{"formula": "tetragonal Cu₃S₂Se", "sg": "P4̄m2", "xc": "DFT (PBEsol)", "average DOS within approximately ±0.4 eV of the Fermi level [states/eV per atom]": 0.737}
{"formula": "hexagonal Mn₂Ge", "sg": "P6₃/mmc", "case": "AFM stacking of FM (112̄0) layers", "xc": "BEEF-vdW", "average DOS within approximately ±0.4 eV of the Fermi level [states/eV per atom]": 0.905, "maximum site-projected spin moment [μB]": 2.734, "E − EFM (FM-initialized reference) [meV per Mn atom]": -0.66}
{"formula": "tetragonal ordered Ta₁.₅Nb₀.₅Mo", "sg": "I4/mmm", "case": "I4/mmm-ordered, unlike-pair fraction 56%", "xc": "r2SCAN meta-GGA", "average DOS within approximately ±0.4 eV of the Fermi level [states/eV per atom]": 0.969, "energy relative to the P4/mmm ordering [meV/atom]": 10.69}
{"formula": "monoclinic C₁₆H₈Br₈GaS₄Se₈", "sg": "C2/c", "case": "under uniaxial strain of +0.5% in the [001] direction", "xc": "DFT-LDA", "average DOS within approximately ±0.4 eV of the Fermi level [states/eV per atom]": 0.072}
{"formula": "Lu8AsP3Sb4", "sg": "I4/mmm", "xc": "HSE06 hybrid DFT", "average DOS within approximately ±0.4 eV of the Fermi level [states/eV per atom]": 0.081}
{"formula": "Fe3Pt2PdNi6", "sg": "Pmm2", "case": "at 10 GPa", "xc": "DFT (PBEsol)", "average DOS within approximately ±0.4 eV of the Fermi level [states/eV per atom]": 0.933, "electron spin polarization in an energy window around EF [%]": -55.82, "maximum site-projected spin moment [μB]": 3.014}
{"formula": "trigonal ordered Ta₀.₅Nb₀.₅ZrSe₃Te", "sg": "P3m1", "xc": "r2SCAN+rVV10", "average DOS within approximately ±0.4 eV of the Fermi level [states/eV per atom]": 0.399}
{"formula": "tetragonal BaSrZrTaO₆", "sg": "P4/nmm", "case": "+1.5% [001]/[110] shear strain", "xc": "r2SCAN+SOC", "average DOS within approximately ±0.4 eV of the Fermi level [states/eV per atom]": 0.198}
{"formula": "rhombohedral Pb₂Cd₅SeTe₆", "sg": "R3m", "case": "constrained to the Pb₂Ge₅SeTe₆ lattice", "xc": "BEEF-vdW", "average DOS within approximately ±0.4 eV of the Fermi level [states/eV per atom]": 0.295}
{"formula": "monoclinic ordered In₀.₆₂₅Ga₀.₃₇₅As", "sg": "C2/m", "xc": "DFT-LDA", "remark": "doubtful", "average DOS within approximately ±0.4 eV of the Fermi level [states/eV per atom]": 0.498}
{"formula": "trigonal CoPt₂Ni₉", "sg": "P3̄m1", "case": "+1% (0001) biaxial strain", "xc": "SOGGA11", "average DOS within approximately ±0.4 eV of the Fermi level [states/eV per atom]": 1.543, "electron spin polarization in an energy window around EF [%]": -54.33, "maximum site-projected spin moment [μB]": 1.799}
{"formula": "Hf3CdC2", "sg": "P63/mmc", "xc": "DFT (PBEsol)", "average DOS within approximately ±0.4 eV of the Fermi level [states/eV per atom]": 0.391}
{"formula": "TiTaMn4", "sg": "P-3m1", "xc": "DFT (PBEsol)", "average DOS within approximately ±0.4 eV of the Fermi level [states/eV per atom]": 1.368, "electron spin polarization in an energy window around EF [%]": 0.81, "maximum site-projected spin moment [μB]": 0.354}
{"formula": "tetragonal SrMg₂Ir₄Si₄", "sg": "I4̄2m", "case": "under uniaxial strain of -1% in the [100] direction", "xc": "vdW-DF-cx", "average DOS within approximately ±0.4 eV of the Fermi level [states/eV per atom]": 0.380}
{"formula": "rhombohedral Mg₂ScNi₉", "sg": "R3̄m", "xc": "GAM", "average DOS within approximately ±0.4 eV of the Fermi level [states/eV per atom]": 1.029, "electron spin polarization in an energy window around EF [%]": -40.59, "maximum site-projected spin moment [μB]": 0.372}
{"formula": "rhombohedral FePdSe₄", "sg": "R3̄", "xc": "r2SCAN+rVV10", "average DOS within approximately ±0.4 eV of the Fermi level [states/eV per atom]": 0.585}
{"formula": "cubic IrSe₂ (iridium diselenide)", "sg": "Pa3̄", "xc": "revTPSS", "average DOS within approximately ±0.4 eV of the Fermi level [states/eV per atom]": 0.718}
{"formula": "YZnPb", "sg": "P63/mmc", "case": "-2.25% biaxial strain in the (11-20) plane", "xc": "HSE06 hybrid DFT", "average DOS within approximately ±0.4 eV of the Fermi level [states/eV per atom]": 0.139}
{"formula": "rhombohedral AuInO₂", "sg": "R3̄m", "xc": "DFT (PBEsol)", "average DOS within approximately ±0.4 eV of the Fermi level [states/eV per atom]": 0.182}
{"formula": "trigonal Pb₃MnBi₂O₉", "sg": "P3̄m1", "xc": "r2SCAN meta-GGA", "average DOS within approximately ±0.4 eV of the Fermi level [states/eV per atom]": 0.085, "electron spin polarization in an energy window around EF [%]": 7.13, "maximum site-projected spin moment [μB]": 2.860}
{"formula": "monoclinic Cr₂TiTaN₄", "sg": "Cm", "xc": "vdW-DF-cx", "average DOS within approximately ±0.4 eV of the Fermi level [states/eV per atom]": 0.396}
{"formula": "orthorhombic MnPd₂", "sg": "Pnma", "xc": "DFT-LDA", "average DOS within approximately ±0.4 eV of the Fermi level [states/eV per atom]": 0.559, "maximum site-projected spin moment [μB]": 3.834, "experimental value": "ordered moment = 4 μB (orthorhombic, powder, for Mn, sample with 32 at% Mn, neutron diffraction)"}
{"formula": "monoclinic CoNiCu₃", "sg": "Cm", "case": "+5.4% [001]/[010] shear strain", "xc": "r2SCAN meta-GGA", "average DOS within approximately ±0.4 eV of the Fermi level [states/eV per atom]": 0.567, "electron spin polarization in an energy window around EF [%]": -49.30, "maximum site-projected spin moment [μB]": 1.967}
{"formula": "hexagonal Cr₂MoVN₄", "sg": "P6̄m2", "case": "P6̄m2-ordered, unlike-pair fraction 18%", "xc": "HLE17", "average DOS within approximately ±0.4 eV of the Fermi level [states/eV per atom]": 0.551}
{"formula": "monoclinic CrTi₂NbN₄", "sg": "Cm", "case": "magnetic configuration: parallel", "xc": "HSE06 hybrid DFT", "average DOS within approximately ±0.4 eV of the Fermi level [states/eV per atom]": 0.272, "electron spin polarization in an energy window around EF [%]": -9.68, "maximum site-projected spin moment [μB]": 2.264}
{"formula": "orthorhombic LaRuIrAsP", "sg": "C222₁", "xc": "MS0", "average DOS within approximately ±0.4 eV of the Fermi level [states/eV per atom]": 0.453}
{"formula": "Sr4CoNi3Ga8", "sg": "Cm", "xc": "DFT-LDA", "average DOS within approximately ±0.4 eV of the Fermi level [states/eV per atom]": 0.570}
{"formula": "Cr2MoAg12", "sg": "I4/m", "xc": "DFT-LDA", "average DOS within approximately ±0.4 eV of the Fermi level [states/eV per atom]": 0.574, "electron spin polarization in an energy window around EF [%]": 33.88, "maximum site-projected spin moment [μB]": 3.689}
{"formula": "orthorhombic Ti₃Ni₄Ge₄", "sg": "Immm", "case": "-0.5% (001) biaxial strain", "xc": "r2SCAN meta-GGA", "average DOS within approximately ±0.4 eV of the Fermi level [states/eV per atom]": 0.548, "total energy per atom referenced to zero strain [meV/atom]": 0.831, "mean biaxial stress (tension positive) [GPa]": -1.656}
{"formula": "Ti₃C₂Si MAX phase", "case": "+1% (101̄0) biaxial strain", "xc": "HSEsol", "average DOS within approximately ±0.4 eV of the Fermi level [states/eV per atom]": 0.248, "total energy per atom referenced to zero strain [meV/atom]": 3.380, "mean biaxial stress (tension positive) [GPa]": 4.616}
{"formula": "rhombohedral Cr₅Al₂CN₂", "sg": "R3̄m", "case": "ISPIN = 1", "xc": "r2SCAN meta-GGA", "average DOS within approximately ±0.4 eV of the Fermi level [states/eV per atom]": 1.071, "energy difference ΔE relative to the ferromagnetically initialised solution [meV per Cr atom]": 404.0}
{"formula": "tetragonal PdMn", "sg": "P4/mmm", "xc": "WC", "average DOS within approximately ±0.4 eV of the Fermi level [states/eV per atom]": 0.544, "maximum site-projected spin moment [μB]": 3.577, "experimental value": "PdMn (CuAuI type, P4/mmm): ordered moment = 4.4 μB (for Mn, 298 K, neutron diffraction)"}